Computed values

compound  space group  case  method  remark  isotropic hyperfine coupling constant of ¹⁸¹Ta [MHz]
polar orthorhombic HfO2  Pca21, orthorhombic  Mg_Hf-Ta_Hf, charge -2, spin 1/2, about C1 symmetry, nucleus: Ta with 7 O at 1.94 to 2.40 Å, part of the defect and with the most spin  DD-PBE0 on HSE06 geometries  transition-metal guests' couplings missed their lab check; much of the isotropic part may be the PAW potential's error; the PAW potential made test molecules' isotropic parts too large; the electron may be partly the host's own; the orbital term is left out, and may be large; the isotropic part lacks core polarization  -509
zinc blende GaAs  -  point defect Ta_i, charge +2, spin 3/2, about Td symmetry, nucleus: Ta with 4 Ga at 2.67 to 2.68 Å and 6 As at 2.84 Å, part of the defect and with the most spin  HSE06  transition-metal guests' couplings missed their lab check; much of the isotropic part may be the PAW potential's error; the PAW potential made test molecules' isotropic parts too large; the orbital term is left out, and may be large; the isotropic part lacks core polarization; in a test radical the isotropic part was over 25% off the all-electron value  -164